dielectric-dependent r2SCAN hybrid on r2SCAN geometries run on SiC in P6_3mc, no. 186, 90° Shockley partial dislocation on the basal plane, 4H polytype, Burgers vector 1/3⟨1-100⟩, line along ⟨11-20⟩, glide plane (0001), core structure: glide set, with the double-period reconstruction, dipole array with cores 19 Å apart (remark: not checked against measurements) finished: total energy per unit length of dislocation line, E_core + Eel + ESF, C/Si core average = 1.429 eV/Å
dielectric-dependent r2SCAN hybrid on r2SCAN geometries run on C in Fd-3m, no. 227, intrinsic Frank partial, Burgers vector 1/3⟨111⟩, line along ⟨110⟩, fault plane (111), core structure: 5/7 ring, with every atom fourfold, dipole array with cores 11 Å apart (remark: not checked against measurements) finished: E_core + Eel + ESF per unit length of dislocation = 4.007 eV/Å
HSE06 on r2SCAN geometries run on GaSb (gallium antimonide) in F-43m, no. 216, 90° Shockley partial dislocation, Burgers vector 1/6⟨112⟩, line along ⟨110⟩, glide plane (111), core structure: glide set, with the double-period reconstruction, dipole array with cores 21 Å apart (remark: not checked against measurements) finished: total energy per unit length of dislocation line, E_core + Eel + ESF, Ga/Sb core average = 0.430 eV/Å
HSE06 on r2SCAN geometries run on GaP (gallium phosphide) in F-43m, no. 216, 90° Shockley partial dislocation, Burgers vector 1/6⟨112⟩, line along ⟨110⟩, glide plane (111), core structure: glide set, with the double-period reconstruction, dipole array with cores 19 Å apart (remark: not checked against measurements) finished: total energy per unit length of dislocation line, E_core + Eel + ESF, Ga/P core average = 0.630 eV/Å
HSE06 on r2SCAN geometries run on CdTe (cadmium telluride) in F-43m, no. 216, 30° Shockley partial dislocation, Burgers vector 1/6⟨112⟩, line along ⟨110⟩, glide plane (111), core structure: shuffle set, without the glide set's core column, dipole array with cores 21 Å apart (remark: not checked against measurements; the cell has little or no gap, so it may not be converged) finished: total energy per unit length of dislocation line, E_core + Eel + ESF, Cd/Te core average = 0.453 eV/Å
HSE06 on r2SCAN geometries run on AlAs in F-43m, 30° Shockley partial, Burgers vector 1/6⟨112⟩, line along ⟨110⟩, glide plane (111), core structure: glide set, with its core atoms paired along the line, dipole array with cores 19 Å apart (remark: not checked against measurements) finished: total energy per unit length of dislocation line, E_core + Eel + ESF, Al/As core average = 0.405 eV/Å
RPBE run on Ni in Fm-3m, 1/2⟨110⟩ 60° dislocation, Burgers vector 1/2⟨110⟩, line along ⟨110⟩, glide plane (111), dipole array with cores 21 Å apart (remark: not checked against measurements) finished: dislocation line energy (core + elastic) = 0.754 eV/Å, prelogarithmic factor Kb²/4π = 0.360 eV/Å, dislocation excess volume per unit length = 1.9 Å³/Å
r2SCAN meta-GGA run on BP in F-43m, no. 216, 90° Lomer dislocation, Burgers vector 1/2⟨110⟩, line along ⟨110⟩, glide plane (001), core structure: 5/7 ring, dipole array with cores 15 Å apart (remark: not checked against measurements; the crystal between the cell's cores is strongly sheared) finished: dislocation line energy (core + elastic), average of the B and P cores = 1.975 eV/Å, prelogarithmic factor Kb²/4π = 1.054 eV/Å, volume change per unit dislocation length, B/P core average = 3.1 Å³/Å
dielectric-dependent r2SCAN hybrid on r2SCAN geometries run on ZnS (zinc sulfide) in F-43m, no. 216, 90° Shockley partial dislocation, Burgers vector 1/6⟨112⟩, line along ⟨110⟩, glide plane (111), core structure: glide set, unreconstructed, dipole array with cores 18 Å apart (remark: not checked against measurements) finished: total energy per unit length of dislocation line, E_core + Eel + ESF, S/Zn core average = 0.616 eV/Å
r2SCAN on PBEsol geometries run on Cu in Fm-3m, no. 225, 60° dislocation with Burgers vector 1/2⟨110⟩, Burgers vector 1/2⟨110⟩, line along ⟨110⟩, glide plane (111), dipole array with cores 22 Å apart (remark: not checked against measurements) finished: dislocation line energy (core + elastic) = 0.540 eV/Å
HSE06 on r2SCAN geometries run on ZnTe (zinc telluride) in F-43m, no. 216, 90° Lomer dislocation, Burgers vector 1/2⟨110⟩, line along ⟨110⟩, glide plane (001), lowest core structure found, dipole array with cores 21 Å apart (remark: not checked against measurements; the crystal between the cell's cores is strongly sheared) finished: dislocation line energy (core + elastic), average of the Te and Zn cores = 0.873 eV/Å
dielectric-dependent r2SCAN hybrid on r2SCAN geometries run on Ge in Fd-3m, no. 227, intrinsic Frank partial, Burgers vector 1/3⟨111⟩, line along ⟨110⟩, fault plane (111), lowest core structure found, dipole array with cores 16 Å apart (remark: not checked against measurements; the cell has little or no gap, so it may not be converged; a split core, whose energy depends on the cell; an electronic state is unsure) finished: E_core + Eel + ESF per unit length of dislocation = 0.891 eV/Å
DFT (PBEsol) run on Ru in P63/mmc, prismatic ⟨a⟩ edge dislocation, Burgers vector 1/3⟨11-20⟩, line along [0001], glide plane (1-100), dipole array with cores 21 Å apart (remark: not checked against measurements) finished: dislocation line energy (core + elastic) = 2.255 eV/Å, prelogarithmic factor Kb²/4π = 1.010 eV/Å, dislocation excess volume per unit length = 3.8 Å³/Å
dielectric-dependent r2SCAN hybrid on r2SCAN geometries run on AlP (aluminum phosphide) in F-43m, no. 216, full screw dislocation, Burgers vector 1/2⟨110⟩, line along ⟨110⟩, core structure: shuffle set, in the middle of a six-membered ring, dipole array with cores 19 Å apart (remark: not checked against measurements) finished: dislocation line energy (core + elastic) = 0.904 eV/Å
DFT (PBEsol) run on Pt in Fm-3m, no. 225, 60° dislocation with Burgers vector 1/2⟨110⟩, Burgers vector 1/2⟨110⟩, line along ⟨110⟩, glide plane (111), dipole array with cores 22 Å apart (remark: not checked against measurements) finished: dislocation line energy (core + elastic) = 0.844 eV/Å, prelogarithmic factor Kb²/4π = 0.404 eV/Å, dislocation excess volume per unit length = 2.7 Å³/Å
HSE06 on r2SCAN geometries run on BN in F-43m, no. 216, 90° Lomer dislocation, Burgers vector 1/2⟨110⟩, line along ⟨110⟩, glide plane (001), lowest core structure found, dipole array with cores 11 Å apart (remark: not checked against measurements; the crystal between the cell's cores is strongly sheared) finished: dislocation line energy (core + elastic), average of the B and N cores = 3.664 eV/Å